Task: estimate the PBE0-D3(BJ)//ωB97X-D3(BJ) result for dissociative electron attachment to gas-phase B(CF<sub>3</sub>)Cl<sub>2</sub> producing BCl<sub>2</sub>⁻ and CF<sub>3</sub> (remark: not checked against measurements).
Answer: minimum energy thermochemically required for the reaction at 0 K 2.92 eV

Task: estimate the ωB97M-V//ωB97X-D3(BJ) result for the gas-phase dissociative ionization e⁻ + SnCl2(NEtMe) → SnCl2⁺ + NEtMe + 2 e⁻ (remark: not checked against measurements).
Answer: minimum energy thermochemically required for the reaction at 0 K 10.97 eV

Task: estimate the B2GP-PLYP-D3(BJ)//ωB97X-D3(BJ) result for the gas-phase dissociative ionization e⁻ + Ru(C2Me2)(CO)3 → Ru(C2Me2)(CO)2 + CO⁺ + 2 e⁻ (C2Me2: 2-butyne) (remark: not checked against measurements).
Answer: minimum energy thermochemically required for the reaction at 0 K 15.58 eV

Task: estimate the PBE0-D3(BJ)//ωB97X-D3(BJ) result for the gas-phase dissociative ionization e⁻ + Et2S → CH3CH2SCH2⁺ + CH3 + 2 e⁻ (parent molecule: diethyl sulfide) (remark: not checked against measurements).
Answer: minimum energy thermochemically required for the reaction at 0 K 10.27 eV